{"formula": "α-cristobalite SiO2(101) surface with a single-silanol density of 4.9 nm⁻²", "case": "reaction O-Mn(EtCp)* + H2 → O-MnH* + EtCpH (co-reactant's ligand exchange; following O-H* + Mn(EtCp)2 → O-Mn(EtCp)* + EtCpH; the grafted Mn is bonded to one O and one OH of the surface), in-plane supercell area 1.63 nm²", "xc": "transition-state theory on ωB97M-V//r2SCAN+rVV10", "remark": "r2SCAN+rVV10 missed its lab check on barriers; the products lie above the transition state", "log rate (base 10, s⁻¹ per free site) with the gas at 1 Torr as the initial state, at 100 °C": -11.9, "log rate (base 10, s⁻¹ per free site) with the gas at 1 Torr as the initial state, at 200 °C": -8.6, "log rate (base 10, s⁻¹ per free site) with the gas at 1 Torr as the initial state, at 300 °C": -6.4, "log rate (base 10, s⁻¹ per free site) with the gas at 1 Torr as the initial state, at 400 °C": -4.9}
{"formula": "otherwise H-covered 3C-SiC(001)-2×1", "case": "reaction SiH2Cl2(g) → SiHCl2* + H* (dissociative adsorption) at the two atoms of one dimer (bare Si and bare Si), 1.52 nm² cell", "xc": "transition-state theory on r2SCAN+rVV10", "remark": "this method missed its lab check on barriers; a barrierless path may exist", "log rate (base 10, s⁻¹ per free site) with the gas at 1 Torr as the initial state, at 1100 °C": 2.5, "log rate (base 10, s⁻¹ per free site) with the gas at 1 Torr as the initial state, at 1350 °C": 2.4, "log rate (base 10, s⁻¹ per free site) with the gas at 1 Torr as the initial state, at 1600 °C": 2.3, "log10 k_ads→TS (k in s⁻¹) at 1100 °C": 11.7, "log10 k_ads→TS (k in s⁻¹) at 1350 °C": 11.8, "log10 k_ads→TS (k in s⁻¹) at 1600 °C": 11.8}